Calculated properties

AgPtPd$_2$Sc$_4$ (No. 166) was studied in r²SCAN, where its V/N equals 18.3 Å³ per atom.
Within r²SCAN, AgHf (No. 129) is found to have a V/N of 19.3 Å³ per atom.
V4Rh3Ir2 (C2/m) was studied in r²SCAN, where its V/N equals 13.6 Å³ per atom.
Within r2SCAN+rVV10, BaCs$_3$Ge$_2$Cl$_9$ (No. 164) is found to have a V/N of 32.8 Å³ per atom.
MgSe$_2$ (No. 166) was studied in r²SCAN, where its V/N equals 24.8 Å³ per atom.
Within r2SCAN+rVV10, RbLiSb2Cl8 (P-1) is found to have a V/N of 28.9 Å³ per atom.
Within r²SCAN, Hf3Zr2In3 (Pmmm) is found to have a V/N of 21.8 Å³ per atom.
Within r2SCAN+rVV10, Mn$_2$TlSe$_4$ (No. 10) is found to have a V/N of 25.2 Å³ per atom.
MnTl$_2$CsBr$_5$ (No. 140) was studied in r2SCAN+U+rVV10, where its V/N equals 33.4 Å³ per atom.
NpNi$_2$Na$_2$Te$_4$ (No. 12) was studied in r2SCAN+rVV10, where its V/N equals 26.4 Å³ per atom.
Within r²SCAN, SrMgCu (P-62m) is found to have a V/N of 25.8 Å³ per atom.
Within r2SCAN+rVV10, Sn$_2$CdF$_6$ (No. 2) is found to have a V/N of 15.7 Å³ per atom.
Cr2Ni9Ga (P4/mmm) was studied in r²SCAN, where its V/N equals 11.0 Å³ per atom.
Within r²SCAN, Pd$_4$TiSc$_3$ (No. 139) is found to have a V/N of 17.4 Å³ per atom.
Within r2SCAN+rVV10, NdCe$_2$Rb$_3$Se$_6$ (No. 12) is found to have a V/N of 32.7 Å³ per atom.
Within r2SCAN+U, VMnF$_4$ (No. 14) is found to have a V/N of 12.9 Å³ per atom.
Ga$_2$InZn$_2$ (No. 139) was studied in r²SCAN, where its V/N equals 18.5 Å³ per atom.
Within r²SCAN, Ba5IrAg (C2/c) is found to have a V/N of 51.1 Å³ per atom.
Within r²SCAN, Mg2FeRh4Ge (P4/mmm) is found to have a V/N of 13.8 Å³ per atom.
Sn$_2$Sc$_3$Y$_2$ (No. 12) was studied in r²SCAN, where its V/N equals 26.8 Å³ per atom.
Within r²SCAN, LaPd2SnP (P4/nmm) is found to have a V/N of 20.0 Å³ per atom.
Cs4NpF10 (I4/m) was studied in r2SCAN+U, where its V/N equals 23.5 Å³ per atom.
Within r2SCAN+rVV10, C$_{11}$H$_9$Cl$_2$N$_3$O$_4$ (No. 2) is found to have a V/N of 10.6 Å³ per atom.
Within r²SCAN, NbV2Ga3 (Cmmm) is found to have a V/N of 14.9 Å³ per atom.
Sr2YPt4Ge3 (P-4m2) was studied in r²SCAN, where its V/N equals 21.1 Å³ per atom.
Within r²SCAN, Pb$_2$KIO$_6$ (No. 14) is found to have a V/N of 16.2 Å³ per atom.
NbTaTi (No. 42) was studied in r²SCAN, where its V/N equals 17.8 Å³ per atom.
ZnCuSrSi$_2$ (No. 119) was studied in r²SCAN, where its V/N equals 18.0 Å³ per atom.
Mo$_2$FeTe$_4$ (No. 1) was studied in r2SCAN+rVV10, where its V/N equals 24.9 Å³ per atom.
Zn$_7$Au$_2$Zr$_3$ (No. 166) was studied in r²SCAN, where its V/N equals 16.6 Å³ per atom.
Within r2SCAN+rVV10, Ag$_2$BaSiTe$_2$S$_2$ (No. 5) is found to have a V/N of 27.2 Å³ per atom.
ScPbRbF$_6$ (No. 74) was studied in r²SCAN, where its V/N equals 18.1 Å³ per atom.